Computed values

GGA-PBEsol run on MnFe14Ge (Cmmm), neutral vacancy on the Fe sublattice (site 6 of 6), 32-atom cell, chemical potentials of the pure elements finished: formation enthalpy = 1.95 eV